Computed values

LiF, thin (001)-oriented layer, ≈10-Å-thick layer | LDA | E_vac − E_VBM: 8.03 eV
ordered MgSe0.75S0.25 (Pm-3m) | PBE | average ε_∞: 6.245
Rb4TiSe4 (P-43m) | HSE06 | calculated width of the largest electronic gap close to E_F: 3.232 eV | calculated energy gap between occupied and unoccupied states: 3.232 eV
TaSTe (R3m), two-dimensional structure, 3-layer-thick film | r2SCAN (remark: doubtful) | work function φ: 4.20 eV
LaCu2 (P6/mmm), (10-11) surface, 10.5 Å film | AM05 | work function φ: 1.85 eV
AlIn2Ga3P6 (Cm) | PBEsol | volume per atom: 22.0 Å³ per atom
H4CoO2Cl2 (C2/m), Fe substituting for Co, 1 in 4 | WC | calculated width of the largest electronic gap close to E_F: 0.301 eV | calculated energy gap between occupied and unoccupied states: 0.000 eV
TaWMo2 (Cmm2) | PBE | density of electronic states g(E) within roughly 0.4 eV on either side of the Fermi level: 0.504 states/eV per atom
ordered In0.5Ga0.5Sb(11-20) surface (P3m1), 6.8 Å thick layer | PBE | mean nearest-neighbour (NN) spacing: 2.728 angstrom | separation of the film's two opposite outermost atomic planes: 5.181 angstrom | shortest interatomic distance d_min: 2.660 angstrom
Y2ScAl2In3N8 (Cmm2) | LDA | calculated band-gap energy: 0.18 eV
Mg12Zn4Te15I (R3m) | revTPSS (remark: doubtful) | largest atomic spin magnetic moment: 0.001 μ_B
Ti2CrN3(10-10) surface (P-3m1), 10.3 Å thick layer | PBEsol | net spin moment: 0.24 μ_B/atom
TiMoAl6 (C2/m) | PBE | lattice parameter a: 9.307 angstrom | unit-cell parameter b: 3.802 angstrom | cell length c: 7.670 angstrom | ρ_calc: 4.103 g/cm³ | mean nearest-neighbour (NN) spacing: 2.697 angstrom | interaxial angle β in the conventional cell: 114.2 degrees
ordered NbS0.75Se1.25 (P3m1), As_Se (site 5 of 5), substitution level 1/15 | LDA (remark: doubtful: it includes the strain energy of another functional's geometry) | substitution energy: 1.43 eV
2H-GaAs(11-20) surface, 10.0 Å thick layer | HSE06@PBE | calculated smallest valence-to-conduction band gap at the same k-point: 1.923 eV [expt.: bulk GaAs (F-43m): band gap = 1.4 eV (300 K)]
CdSb(010) surface (Pbca), 8.3 Å thick layer | r2SCAN | surface formation energy: 0.40 J/m2